Simulation summary

When Cl-substituted 2H-MoSe₂ (P63/mmc, 2.08% of Se replaced, N_Cl = 6.7×10²⁰ cm⁻³) (layered bulk crystal, periodic neutral dopants, pristine r2SCAN+rVV10 cell, no SOC) is calculated with LAK on r2SCAN+rVV10 geometries (remark: not checked against measurements), the Fermi energy referenced to the CBM (RBA, dopant-free host, same electron density) is 0.130 eV and the rigid-band density of states at the Fermi level of the undoped host at the same electron concentration is 8.2e+21 per eV per cm³.
When B(Hf) in monoclinic HfO₂ (P2₁/c, monoclinic) (total spin moment of 1 μB in the 0 charge state and 0 μB in the -1 charge state) is calculated with DD-r2SCAN (remark: it has rearranged away from the named sites; the host also self-traps holes; such values missed their lab check), the optical ionization energy (vertical) for hole detrapping from charge 0 is 2.84 eV.
When the transition state of the gas-phase reaction MoOF4 + Si(OOH)(OSiH3)3 → Mo(OOSi(OSiH3)3)(OH)F4 (singlet path; second reactant: a molecular model of a hydroperoxide; surface modeled: silica) is calculated with ωB97X-D3(BJ) (remark: another of the model's groups binds in the highest saddle, which may lie too low), the absolute value of the imaginary frequency is 1378 cm⁻¹, the r(Mo–O) for the extra bond linking the two reactants is 2.15 Å, the Mayer bond order of the additional Mo–O bond between the two reactants is 0.40 and the net charge of the first reactant fragment from Hirshfeld population analysis is -0.08 e.
When β-Si₃N₄(10-10) after 1.5 exchange reactions per nm² on the bare surface, each replacing 2 N with 3 O (A = 1.32 nm² per surface cell) is calculated with HSE06//r2SCAN+rVV10 (remark: a rebuilt layer, which a real surface needn't reach), the valence band edge of the top half of the slab, referenced to the vacuum level is -6.77 eV and the CBM of the slab's upper half vs. vacuum is -2.95 eV.
We ran LAK on r2SCAN geometries on an O vacancy (charge +1; the missing O was bonded to 4 In; nearest metals In at 2.2 Å, In at 2.3 Å, In at 2.5 Å, In at 2.7 Å and Ga at 3.3 Å) in amorphous 4:1:1 indium-gallium-zinc oxide (remark: not checked against measurements; a learned potential made the glass; it may ionize in a larger cell; this form is never the stable one in HSE06) and found that its standard deviation of the full EPR spectrum due to In, Ga and H hyperfine splittings is 189.8 mT, its overall ESR hyperfine broadening from In, Ga and H nuclei (standard deviation σ, single dominant nucleus excluded) is 134.4 mT and its participation ratio P of the spin distribution (~170-atom cell, whole cell = 1) is 0.090.
We ran HSE06 on r2SCAN+rVV10 geometries on perovskite-phase BaTiO₃ with Ca occupying 6 of the Ba sites in 8 formula units (one SQS realization, zero-stress geometry, s.g. P42mc) (remark: not checked against measurements) and found that its theoretical VBM–CBM gap is 3.7 eV.
When HfCl4 adsorbed on a full inhibitor layer of bis(dimethylamino)dimethylsilane (bound by SiMe2(NMe2)2 → SiC6H17N2* + ½ H2; 1.9 per nm²), less one molecule per cell, on bare Ru(0001) slab (slab cell with a surface area of 1.57 nm²) is calculated with optB88-vdW//r2SCAN+rVV10 (remark: not checked against measurements), the molecular adsorption energy (negative if bound) is -2.71 eV.
When the MoCl₄⁻ + I dissociation channel of electron attachment to an isolated MoCl₄I molecule is calculated with B2GP-PLYP-D3(BJ)//ωB97X-D3(BJ) (remark: not checked against measurements), the thermochemical reaction threshold ΔE(0 K) is -1.68 eV.
When gaseous BCl(OH)2 (name: chlorodihydroxyborane) is calculated with ωB97M-V without VV10//ωB97X-D3(BJ) (remark: not checked against measurements), the mean electronic polarisability at zero frequency is 5.54 Å3.
When the reaction Al(Me2amd)* + 2 F* → Al vacancy + AlF2(Me2amd)(g) (Me2amd = N,N'-dimethylacetamidinate) at a top Al atom (originally bonded to 3 F and 3 O) on fluorinated α-Al₂O₃(0001), θ(F) = 10.2 nm⁻² (on a reconstructed surface, cell area 1.37 nm²) is calculated with rev-vdW-DF2//r2SCAN+rVV10 (remark: not checked against measurements; the starting site has a lower form; the surface has many rebuilt forms, and lower ones may exist), the energy required for desorption of the etch product is 4.73 eV.
We ran r2SCAN+rVV10 on La,Y-codoped t-HfO₂ (P42/nmc) with 6.25% La and 6.25% Y on the cation sublattice and 3.12% of O sites vacant for charge compensation (no applied stress, one SQS realization with cell contents Hf₂₈La₂Y₂O₆₂) (remark: this method missed its lab check; the tetragonal cell is distorted, and is tetragonal only on average) and found that its average clamped static dielectric constant is 34.1, its lowest principal static dielectric constant at constant strain is 21.9, its ε_2^S (static, ε_1^S ≤ ε_2^S ≤ ε_3^S, principal values) is 36.4 and its largest principal static relative permittivity ε^S is 44.0.
When the reaction O-[C4H12NSi]* + Hf(NMe2)4 → O-Hf(NMe2)3* + [C4H12NSi]NMe2 (Hf(NMe2)4 = tetrakis(dimethylamido)hafnium) at a full inhibitor layer of bis(dimethylamino)dimethylsilane (bound by SiMe2(NMe2)2 + H* → SiC4H12N* + C2H7N; 1.4 per nm²) on Cu₂O(100) surface bearing 5.6 bridging OH groups per nm², representing the native oxide of copper (slab cell with a surface area of 1.43 nm²) is calculated with r2SCAN+rVV10 (remark: not checked against measurements; other bonds change too), the reaction energy from the separated reactants to the adsorbed products is -0.26 eV and the reaction energy between isolated reactants and isolated products is -0.52 eV.
When the reaction GaCH3(g) + H* → GaH(CH3)* (insertion in a surface bond) at a surface N atom on GaN(000-1) with adsorbed H (three-quarters of the surface atoms H-terminated, A = 1.05 nm² per cell) is calculated with transition-state theory on RPBE//r2SCAN+rVV10 (remark: not checked against measurements), the log10 of the reaction rate per free site in s⁻¹ from the gas at 1 Torr and 700 °C is -0.8, the log10 of the reaction rate per free site in s⁻¹ from the gas at 1 Torr and 900 °C is -0.2, the log10 of the reaction rate per free site in s⁻¹ from the gas at 1 Torr and 1100 °C is 0.3, the log10 of the surface reaction rate constant in s⁻¹, starting from the adsorbed state, at 700 °C is 8.1, the log10 of the surface reaction rate constant in s⁻¹, starting from the adsorbed state, at 900 °C is 9.0 and the log10 of the surface reaction rate constant in s⁻¹, starting from the adsorbed state, at 1100 °C is 9.6.
When halite-type Al₀.₆₇Sc₀.₃₃N with boron replacing 8.33% of the host cations (no applied stress, one SQS realization with cell contents Al₂₈Sc₁₆B₄N₄₈) is calculated with r2SCAN+rVV10 (remark: not checked against measurements), the a is 4.230 Å.
When SiH₃OC(CH₃)(CHC(CH₃)(O))* → acac* + SiH₃* on the Ru/Si-terminated (110) surface of CsCl-type RuSi (acac: acetylacetonate) is calculated with optB88-vdW//rev-vdW-DF2 (remark: not checked against measurements; a lower, chelated state may have been missed), the ΔE_r (each adsorbed species calculated separately) is 0.21 eV.
When Al(CH3CH(CH2)CH3)Cl2 adsorbed on Al/Ir-terminated IrAl(110) is calculated with detailed balance with unit sticking on rev-vdW-DF2 (remark: this method missed its lab check on binding energies), the log10 k_des (s⁻¹) at 200 °C is -4.2, the log10 k_des (s⁻¹) at 300 °C is -0.3 and the log10 k_des (s⁻¹) at 400 °C is 2.4.